Computed values

At the LDA level, a freestanding sheet of MoSeTe [P6_3mc] (1L) shows an energy of cleavage of 0.28 J/m2.
At the PBE+D3(BJ) level, a freestanding sheet of STeW [P6_3mc] (1L) shows an energy of cleavage of 0.70 J/m2.